Calculated properties

SnAg$_4$Se$_5$ (space group I4/m, no. 87) by r2SCAN+rVV10 → net magnetic moment 0.0 μB/atom
DyPr$_3$O$_6$ (space group R-3, no. 148) by HSE06 (remark: 4f levels left out) → theoretical least direct gap 5.42 eV
InCu$_2$Se$_3$ (space group Cc, no. 9) by r2SCAN+rVV10, for its lowest face → surface energy 0.59 J/m², work function 5.39 eV
CuLuO$_3$ (space group Pnma, no. 62), (100)-oriented surface by r2SCAN → ionization energy 6.2 eV